Simulation summary

## full-Heusler MnCo$_{2}$Ge, +3% biaxial strain in the (001) plane, other dimensions held
PBEsol results
N(E) within ~0.2 eV of E$_{F}$: 0.349 states/eV per atom
average v$_{F}$: 4.758 10⁵ m/s
spin polarization near the Fermi level: 92.58 %
maximum local spin moment: 3.065 μB
E$_{MCA}$ (positive: easy axis, negative: easy plane): -0.008 meV/atom
K$_{u}$: -0.108 MJ/m³
experiment: unstrained MnCo2Ge (L21, Fm-3m): ordered moment = 3.6 μB (for Mn)

## Ru$_{2}$NiAl$_{4}$ [R$\bar{3}$m]
PBEsol results
volume: 14 Å3/atom

## Co$_{2}$WSi$_{3}$ [P$\bar{4}$m2], +1.6% biaxial strain in the (001) plane
PBEsol results
remark: doubtful: the gap is so narrow that the bands may be inverted
electron effective mass: 0.76 m0

## MnFeCo$_{4}$Ga$_{2}$ [R$\bar{3}$m], R-3m order with 50% unlike pairs
BEEF-vdW results
remark: doubtful: it includes the strain energy of another functional's geometry
enthalpy of formation: -0.2 eV/atom

## Ti4S5Te3 [Pm]
HSE06+D3(BJ) results
N(E) within ~0.4 eV of E$_{F}$: 0.210 states/eV per atom

## ZnNbVO$_{6}$ [Cm], +2% uniaxial strain along [100]
PBEsol results
volume: 12 Å3/atom

## ordered Cs$_{0.5}$Rb$_{0.5}$BaP [P$\bar{4}$m2]
AM05 results
volume: 39 Å3/atom

## Cu$_{6}$TaVTe$_{8}$ [P$\bar{4}$m2], +3% biaxial strain in the (110) plane
PBEsol results
direction-averaged hole mass m$_{h}$ (harmonic mean): 0.398 m0
strain energy: 9.264 meV/atom
average in-plane stress (tensile positive): 1.962 GPa

## Pb$_{3}$WO$_{6}$ [Fm$\bar{3}$m], at 3 GPa
PET-OMAD-S (machine-learned potential) results
volume: 15 Å3/atom

## Ba2Lu2O5 [P4/mmm]
MACE-MPA-0 (machine-learned potential) results
volume: 18 Å3/atom

## NiAs-type AlAs [P6$_{3}$/mmc], -1% uniaxial strain along [0001]
r2SCAN results
average lateral strain: 0.242 %

## Ag$_{3}$Zn$_{2}$F$_{7}$ [I4/mmm]
PET-MAD-S 1.6 (machine-learned potential) results
frequency of the lowest Γ-point optical mode (negative values denote imaginary frequencies): 21.88 cm-1

## MnPd$_{8}$ [I4/mmm], spins alternating (101) planes
PBEsol results
density: 11.59 g/cm3
average nearest-neighbour interatomic distance: 2.704 angstrom

## CuAlSnSe$_{4}$ [Imma]
r2SCAN results
electron effective mass: 0.13 m0

## AuNbS$_{3}$ [P2$_{1}$/m]
HSE06+D3(BJ) results
remark: doubtful: it includes the strain energy of another functional's geometry
enthalpy of formation: -0.7 eV/atom

## Zr$_{2}$AgNi$_{3}$In$_{2}$ [P$\bar{4}$m2]
PBEsol results
enthalpy of formation: -0.4 eV/atom